Calculated properties

- alpha-quartz SiO2 (P3221), Tc on Si's site, net spin 4 μB at charge -1 and 3 μB at charge -2: HISS + one-dimensional multiphonon theory with HSE06 coupling (remark: the repulsion is overstated; depends on where the coupling is taken; such values missed their lab check badly, and real capture can be far faster) electron-capture cross section of the -1 charge state at 300 K, direct multiphonon process 4.7e-19 cm²
- 4H-SiC, V_C–Ge_Si center, on the hexagonal site of Si and the quasi-cubic site of C, magnetic moment 0 μB at charge 0 and 1 μB at charge -1, metastable configuration at charge -1: DD-r2SCAN + one-dimensional multiphonon theory with HSE06 coupling (remark: from an extrapolated curve; such values missed their lab check badly, and real capture can be far faster) electron-capture cross section of the 0 charge state at 300 K, direct multiphonon process 2.2e-16 cm²
- alpha-GaN, H_i–O_N center, total spin moment of 0 μB in the +2 charge state and 1 μB in the +1 charge state, with a metastable structure in the +2 charge state: DD-r2SCAN + one-dimensional multiphonon theory with HSE06 coupling (remark: one charge is never the lowest (negative U); the pair isn't bound at some charges; from an extrapolated curve; near or past the s-wave limit, so it only shows fast capture; such values missed their lab check badly, and real capture can be far faster) electron-capture cross section of the +2 charge state at 300 K, direct multiphonon process 1.4e-12 cm²
- diamond cubic Si, C_i–Pt_Si center, total spin moment of 1 μB in the +1 charge state and 0 μB in the 0 charge state, with a metastable structure in the 0 charge state: HSE06 + one-dimensional multiphonon theory (remark: the same atoms are lower as another defect; a lower electronic state was found; other routes probably dominate; such values missed their lab check badly, and real capture can be far faster) σ_p (direct multiphonon, 300 K, q = 0) 1.7e-19 cm², σ_p (direct multiphonon, 150 K, q = 0) 2.2e-20 cm², σ_p (direct multiphonon, 450 K, q = 0) 7.1e-19 cm², hole trapping coefficient at 300 K via direct multiphonon emission, trap charge state 0 prior to capture 2.6e-12 cm³/s, activation energy of the hole capture cross section near 300 K for charge state 0 0.09 eV
- HfO2 (Pca2_1), Sr_Hf center, total spin moment of 1 μB in the +1 charge state and 0 μB in the 0 charge state: r2SCAN + one-dimensional multiphonon theory with HSE06 coupling (remark: the same atoms are lower as another defect; from an extrapolated curve; such values missed their lab check badly, and real capture can be far faster) σ_p (direct multiphonon, 300 K, q = 0) 2.9e-17 cm²
- zinc-blende GaAs, Rh_Ga center, total spin moment of 2 μB in the 0 charge state and 3 μB in the -1 charge state: HSE06 + one-dimensional multiphonon theory (remark: the spin is unsure; the carrier changes its orbital on the way; other routes probably dominate; such values missed their lab check badly, and real capture can be far faster) electron-capture cross section of the 0 charge state at 300 K, direct multiphonon process 4.6e-22 cm², electron-capture cross section of the 0 charge state at 450 K, direct multiphonon process 2e-20 cm², electron capture coefficient C_n at 300 K by direct multiphonon capture, initial charge state 0 2.2e-14 cm³/s, local Arrhenius activation energy of the electron-capture cross-section σ_n at about 300 K, trap charge 0 before capture 0.26 eV